Simulation summary

| Crystal | Space group | Functional | Result |
|---|---|---|---|
| AgCuSn2S4 | Fmm2 | r2SCAN | permittivity at 633 nm (ε1) 4.3; permittivity at 633 nm (ε2) 3.2 |
| AgInCr4Se8 | F-43m | r2SCAN | electron effective mass 0.15 electron masses |
| Na14Al4O13 | P21/c | r2SCAN | formation energy -2.16 eV per atom |
| CaMg5 | Cmmm | r2SCAN | elastic constant (C11) 55.1 GPa; elastic constant (C12) 34.7 GPa; elastic constant (C13) 13.5 GPa; elastic constant (C22) 31.7 GPa; elastic constant (C23) 30.1 GPa; elastic constant (C33) 58.0 GPa |
| Mg3NiPt2 | Cmmm | r2SCAN | resistivity times mean free path along worst axis 15.4 ×10⁻¹⁶ Ω m² |
| YFe5Al | Pnma | r2SCAN | states at the Fermi level 0.52 per eV per atom |
| Mg16TaAl12 | I-43m | r2SCAN | states at the Fermi level 0.47 per eV per atom |
| C24H30N8O6S2 | P-1 | r²SCAN+rVV10 | field gradient Vzz (S) -1.40 ×10²¹ V/m²; field gradient's asymmetry (S) 0.34; quadrupole coupling size (S) 2.34 MHz; highest NQR line (S) 1.19 MHz |
| Pt2AuZn6 | C2/m | r2SCAN | mean Bader basin volume (Pt) 19.9 Å³; mean Bader basin volume (Au) 18.5 Å³; mean Bader basin volume (Zn) 11.9 Å³ |
| Y3TaO7 | Cmcm | r2SCAN | field gradient Vzz (Ta) 32.5 ×10²¹ V/m²; field gradient's asymmetry (Ta) 0.34; quadrupole coupling size (Ta) 2490 MHz; highest NQR line (Ta) 527 MHz |
| Hf3Cu | Pm-3n | r2SCAN | formation energy 0.08 eV per atom |
| BaMg3Au | P21/m | r2SCAN | permittivity at 633 nm (ε1) -14; permittivity at 633 nm (ε2) 15 |
| MnCr2VTe6 | R3 | r²SCAN+rVV10 | formation energy -0.45 eV per atom |
| TaMn4Ru | F-43m | r2SCAN | plasma frequency 1.99 eV; rms Fermi velocity 1.87 ×10⁵ m/s; resistivity times mean free path 25.3 ×10⁻¹⁶ Ω m²; spin polarisation of current -5 % |
| La4GaNTe | Cmcm | r²SCAN+rVV10 | states at the Fermi level per eV per atom of its element (La 5d) 0.85; states at the Fermi level per eV per atom of its element (La 4f) 0.12; states at the Fermi level per eV per atom of its element (Ga 4s) 0.021; states at the Fermi level per eV per atom of its element (Ga 4p) 0.53; states at the Fermi level per eV per atom of its element (N 2p) 0.090; states at the Fermi level per eV per atom of its element (Te 5s) 0.008 |
| Sr5VN5 | Pbcm | r2SCAN | nearest neighbours (V–N) 1.81 Å; nearest neighbours (Sr–N) 2.49 Å |
| MgTiCoIr | F-43m | r2SCAN | nearest neighbours (Mg–Ir) 2.63 Å; nearest neighbours (Ti–Co) 2.63 Å |
| NaTl2IrF6 | Fm-3m | r2SCAN | calculated band gap 2.28 eV |
| Ba2RhAgGa | P4/nmm | r2SCAN | unscreened plasma energy of free electrons 2.33 eV; least unscreened plasma energy over polarisations 1.73 eV; lowest plasmon 8.81 eV; plasmonic quality −ε1/ε2 at 633 nm 0.30; sunlight absorbed by an opaque piece 48 %; daylight through a 10 nm film 46 % |
| AgNiF6 | R-3 | r²SCAN+U | effective density of valence states at 300 K 2.5e+20 per cm³; distance to the next valence band of its spin 0.32 eV; distance to the valence top of the other spin 0.24 eV |
| LaCu3Si | Cmcm | r2SCAN | electrons per atom (filled shells, La 5d) 2.4; band centre from the Fermi level (filled shells, La 5d) -2.37 eV; electrons per atom (filled shells, La 4f) 0.2; band centre from the Fermi level (filled shells, La 4f) -1.94 eV; electrons per atom (filled shells, Cu 3d) 9.7; band centre from the Fermi level (filled shells, Cu 3d) -3.00 eV |
| KFeInH6 | P312 | r2SCAN | hole mass (in the ab plane) 8.1 m_e |
| HgBeTe2 | Pmc21 | r²SCAN+rVV10 | electrons per atom (filled shells, Hg 5d) 10; band centre from the valence band top (filled shells, Hg 5d) -7.27 eV; electrons per atom (filled shells, Te 5s) 1.6; band centre from the valence band top (filled shells, Te 5s) -11.63 eV; electrons per atom (filled shells, Te 5p) 4.5; band centre from the valence band top (filled shells, Te 5p) -2.90 eV |
| LaY2Co4Ga2 | C2/m | r2SCAN | calculated band gap 0.00 eV |